First-principles data

[r2SCAN+rVV10] Pd2VSe3 (palladium vanadium selenide) (space group P21/m, #11): vertical distance between the top and bottom atoms of a layer = 3.72 Å, bulk layer spacing d = 6.01 Å, shortest distance between atoms in adjacent layers = 3.35 Å
[r²SCAN] TiGeSi (space group C2/c, #15), dilute As dopant (remark: it replaces Si): enthalpy of solution at saturation = 0.28 eV, volume change = 2.3 Å³ per solute atom
[HSE06] Bi2S3O12 (space group R-3, #148), (0001) slab, top layer BiO3, then S3O3, from the bulk band edges: conduction band minimum below the vacuum level = 2.54 eV
[r²SCAN] fluorite CaF2, (331) slab, top layer F, then Ca: surface energy = 0.65 J/m² [measured: CaF2 (Fm-3m): surface energy = 0.45 J/m² (298 K)]
[HSE06] Al2Se3 (space group Cc), Mn on Al's site, site 4a at 0.03 0.25 0.5: charge-state transition level (0/−1) referenced to the VBM = 0.59 eV, charge-state transition level (0/−1) under the CBM = 2.38 eV
[r2SCAN+U] CoSr2TeO6 (space group P21/c, #14): formation enthalpy = -2.24 eV atom⁻¹
[r2SCAN with HSE06 band edges] SrBe3O4 (strontium beryllium oxide) (space group P-62c, #190), N substituting for O, on the 6g position, fractional coordinates 0.33, 0, 0: charge-state transition level (+2/+1) referenced to the VBM = 1.04 eV, charge-state transition level (+2/+1) under the CBM = 4.69 eV, charge-state transition level (+1/0) referenced to the VBM = 1.07 eV, charge-state transition level (+1/0) under the CBM = 4.66 eV, charge-state transition level (0/−1) referenced to the VBM = 2.73 eV, charge-state transition level (0/−1) under the CBM = 2.99 eV
[DD-RSH-CAM] Pr5Si2O8(SeO3)3F (space group P-1), N on O's site, site 2i at 0.36 0.67 0.09 (remark: further charges may be stable; 4f levels left out): charge-state transition level (+1/−1) referenced to the VBM = 3.22 eV, charge-state transition level (+1/−1) under the CBM = 3.95 eV
[r2SCAN on a learned potential's paths] Y5Ge3O (space group P63/mcm, #193), V(O) migration, path: the easiest: barrier height for migration = 1.87 eV
[PBE0] monoclinic ZrO2, Ga–Al complex (Ga(Zr)–Al(Zr)): charge-state transition level (0/−2) referenced to the VBM = 2.04 eV
[r2SCAN+rVV10 with HSE06 band edges] galena (PbS), N substituting for S: charge-state transition level (0/−1) referenced to the VBM = 0.00 eV, charge-state transition level (0/−1) under the CBM = 0.80 eV
[r²SCAN] IrCoMn2Ti2Si2 (space group P-4m2, #115), (100) slab, top layer TiMnIrSi, then TiMnCoSi: work function φ = 4.54 eV